DFT results

formula  symmetry  functional  remark  energy relative to the Ibam structure [meV/atom]
SiSe2  Pa-3  PBEsol+D3(BJ)  doubtful: it includes the strain energy of another functional's geometry  169.7
BeCl2  Fm-3m  DFT (LDA)  doubtful: it includes the strain energy of another functional's geometry  982.1